## InGaZnO4 (amorphous, low density, 5.53 g/cm³), Ga atom (bonded to 4 O; 3.92 Å from the defect) at interstitial H (charge +1; as a hydroxyl; nearest metals Ga at 2.4 Å, Ga at 2.5 Å, In at 2.7 Å, Ga at 2.8 Å and In at 3.5 Å)
r²SCAN results
remark: not checked against measurements; a learned potential made the glass; without the cell's charged background, about 0.2 eV higher per unit of positive charge; with the core hole its sign may differ
ΔEB(Ga 1s, initial state) with respect to the pristine-film Ga average: -0.03 eV
Ga 1s BE shift (initial state only, same atom, defective minus pristine): 0.08 eV